{"formula": "Ruddlesden-Popper strontium orthotitanate", "xc": "rigid-ion Morse (force field)", "lowest zone-centre optic mode frequency (negative when imaginary) [cm^-1]": 108.4}
{"formula": "cadmium(II) chloride", "sg": "R-3m", "case": "+2% (0001) biaxial strain", "xc": "PBE+D3(BJ)", "lowest zone-centre optic mode frequency (negative when imaginary) [cm^-1]": 125.7, "average high-frequency dielectric constant": 3.465, "zero-frequency electronic refractive index (directional average)": 1.861, "experiment": "unstrained CdCl2 (R-3m): refractive index = 1.714 (at 589 nm, least principal value)"}
{"formula": "SnHfO₄", "sg": "P4/mmm", "xc": "DFT-r2SCAN", "lowest zone-centre optic mode frequency (negative when imaginary) [cm^-1]": -347.6, "average high-frequency dielectric constant": 4.986, "zero-frequency electronic refractive index (directional average)": 2.233}
{"formula": "In2NiAg", "sg": "F-43m", "xc": "DFT-PBE", "lowest zone-centre optic mode frequency (negative when imaginary) [cm^-1]": 52.77}
{"formula": "TaTiCSi", "sg": "R3m", "xc": "SevenNet-0 (machine-learned potential)", "lowest zone-centre optic mode frequency (negative when imaginary) [cm^-1]": 171.0}
{"formula": "CuLiO", "sg": "Cmme", "xc": "SevenNet-l3i5 (machine-learned potential)", "lowest zone-centre optic mode frequency (negative when imaginary) [cm^-1]": -124.8}
{"formula": "CdNa₂Ge", "sg": "F-43m", "xc": "PET-MAD-S 1.6 (machine-learned potential)", "lowest zone-centre optic mode frequency (negative when imaginary) [cm^-1]": 108.7}
{"formula": "MoWHf₂Si₈", "sg": "Cmm2", "xc": "PET-OMAD-S (machine-learned potential)", "lowest zone-centre optic mode frequency (negative when imaginary) [cm^-1]": 86.82}